First-principles data

The band of the bend of SiH bonded to Ge and two Si (2 modes per cell) at the reacting site after the step Cl* + H* → HCl(g) (with one atom from each of two neighbouring top atoms that aren't dimerised (SiH-Cl and GeH-H); each site atom also has an outer H) on H/Si(001)-(2×1) (fully covered apart from the reacting sites) (2.4 nm² cell) was studied in rev-vdW-DF2 (remark: the product may have lower forms), where its harmonic wavenumber (intensity-weighted mean) equals 592 cm-1.

The band of the rock of CH3 bonded to Si (mixed with the antisymmetric Si-C stretch of CH3 bonded to Si; the 3rd highest in wavenumber of 3 such; one mode per cell) at the reacting site after the step O-H* + SiMe3(NMe2) → O-SiMe2(NMe2)* + CH4 on a-SiO2 surface at a coverage of 4.1 OH/nm² (1.5 nm² cell) was studied in r2SCAN+rVV10 (remark: such values missed their lab check in r2SCAN+rVV10; one small patch, and a learned potential made the glass; noisy force constants; the product may have lower forms), where its harmonic wavenumber equals 694 cm-1 and its harmonic wavenumber with D in place of H equals 557 cm-1.

The band of the scissor of NH2 bonded to two Hf (4 modes per cell) on aminated monoclinic HfO2(001), with 3.8 bridging NH2 and 3.8 bridging OH per nm² (1.1 nm² cell) was studied in r2SCAN+rVV10 (remark: such values missed their lab check in r2SCAN+rVV10), where its harmonic wavenumber (intensity-weighted mean) equals 1561 cm-1 and its harmonic wavenumber with D in place of H equals 1150 cm-1.